{"compound": "molybdenum(IV) selenide", "system": "ultrathin sheet, on the lattice of MoS2", "method": "PW91", "E_vac − E_VBM [eV]": 5.13}
{"compound": "GaAlTe2", "system": "sheet, -0.8% biaxial strain in its plane", "method": "PBE+D3(BJ)", "remark": "doubtful", "E_vac − E_VBM [eV]": 5.32}
{"compound": "Zn3CdO4", "system": "ultrathin sheet", "method": "HSE06", "remark": "doubtful", "E_vac − E_VBM [eV]": 6.22}
{"compound": "hafnium(IV) selenide", "system": "ultrathin sheet, +0.8% uniaxial strain in its plane, at right angles to a shortest lattice vector", "method": "PBEsol", "E_vac − E_VBM [eV]": 5.47}
{"compound": "MoWS4", "system": "ultrathin sheet", "method": "r2SCAN", "E_vac − E_VBM [eV]": 6.03}
{"compound": "WSTe", "system": "ultrathin sheet, -0.5% biaxial strain in its plane", "method": "PBE", "remark": "doubtful", "E_vac − E_VBM [eV]": 4.32}
{"compound": "Bi3SbTe6", "system": "ultrathin sheet, +2% uniaxial strain along a shortest lattice vector", "method": "rev-vdW-DF2", "remark": "doubtful", "E_vac − E_VBM [eV]": 5.44}
{"compound": "SnSSe", "system": "ultrathin sheet", "method": "HSEsol", "remark": "doubtful", "E_vac − E_VBM [eV]": 6.87}